Simulation summary

Crystal  Space group  Functional  Result
MgTaCu2  Fm-3m, cubic  PBEsol  electronic density of states near the Fermi level (within about 0.2 eV) 0.487 states/eV per atom; average Fermi velocity 4.846 10⁵ m/s; shear modulus (VRH average) 64.45 GPa; aggregate Young's modulus Y (VRH) 168.1 GPa; elastic constant C11 191.1 GPa; elastic constant C12 118.8 GPa
HfTeH2  R3m, rhombohedral  LDA  compression modulus 108 GPa